monoclinic ZrO2 (space group P21/c), Ca on Zr's site next to Si on Zr's site, charge -1, spin 1/2, about C1 symmetry, nucleus: Zr with 7 O at 2.03 to 2.24 Å, 2.22 Å from the atom with the most spin
functional: DD-PBE0 on HSE06 geometries
remark: this charge is never the stable one; the isotropic part lacks core polarization
axial ⁹¹Zr hyperfine coupling b (A∥ = a + 2b): 0.39 MHz